V2W2O11 in R-3m by rVV10 → compression modulus 64 GPa
cubic CuPdScSn in F-43m by DFT-LDA → compression modulus 142 GPa
orthorhombic Cr3V in Immm by HSE06 hybrid DFT → compression modulus 275 GPa
trigonal PbS3Sr2 in P-3m1 by DFT (PBEsol) → compression modulus 55 GPa
delafossite silver aluminate in R-3m by r2SCAN meta-GGA → compression modulus 176 GPa
tetragonal Ge2LaMgRu2 in P4mm by DFT (PBEsol) → compression modulus 96 GPa
rhombohedral CaMgSe2 in R-3m by DFT (PBEsol) → compression modulus 58 GPa
rhombohedral Cs3F6Sb in R3 by PET-MAD-S 1.6 (machine-learned potential) → compression modulus 24 GPa